First-principles data

CdPt₄Sc₂Zn (space group Cmmm) | MACE-MPA-0 (machine-learned potential) | transverse wave speed cT in a polycrystalline solid 2.104 km s⁻¹ | θD^el 274.6 K
AlIn₃Mn₂ (space group Fmmm) | r2SCAN meta-GGA | magnetic moment per atom 1.03 μB/atom